We ran PBEsol on the (101) surface plane of Ti<sub>2</sub>TaNi<sub>2</sub>Al<sub>5</sub> (P4/mbm) (7.1 Å slab) and found that its work function is 4.09 eV.
When the (110) surface plane of Ti<sub>5</sub>Fe<sub>4</sub>Rh (P4/mmm) (8.3 Å slab) is calculated with r2SCAN (remark: doubtful), the work function is 4.46 eV.
We ran optB88-vdW on the (100) surface plane of MgHfBi (P4/nmm) (10.8 Å slab) and found that its work function is 4.07 eV.
We ran PBEsol on the (001) surface plane of ScNi<sub>2</sub>Ge<sub>3</sub> (I4/mmm) (11.9 Å slab) and found that its work function is 5.03 eV.
When the (110) surface plane of Cu<sub>8</sub>Ge (I4/mmm) (10.7 Å slab) is calculated with r2SCAN, the work function is 4.56 eV.
We ran HSE12s on the (110) surface of Zr2Al3 (P4/m) (14.0 Å film) and found that its work function is 3.59 eV.
We ran vdW-DF2 on the (10-11) surface plane of Co<sub>2</sub>NiCu<sub>2</sub> (R-3m) (8.5 Å slab) and found that its work function is 4.45 eV.
We ran r²SCAN+SOC on the (010) surface plane of Ba<sub>2</sub>Ir<sub>2</sub>BGe<sub>2</sub> (C2/m) (4.3 Å slab) and found that its work function is 3.62 eV.